Simulation summary

Q: What does transition-state theory on rev-vdW-DF2//r²SCAN+rVV10 (no better than guessing on published processes) give for the initial uptake of RuO4 after the inhibitor 1-hexyne (100 Pa; a full layer wherever it stays) on adsorbate-free Cu(111) against model SiOCH (methylated a-SiO$_2$, 2.8 Si-bound CH$_3$ and 1.4 OH per square nanometre) (precursor partial pressure 10 Pa) (remark: this method missed its lab check on sticking probabilities; first steps on ideal surfaces, not a film's selectivity; one patch of a glass that a learned potential made; the slab may have a lower form; this approach missed its lab check on selectivity; uptake on Cu(111) is rough; uptake on SiOCH may be too low)?
A: The lg of the substrate-to-substrate uptake rate ratio, Cu(111) divided by SiOCH, T = 150 °C is 13.8 and the lg of the substrate-to-substrate uptake rate ratio, Cu(111) divided by SiOCH, T = 250 °C is 4.6.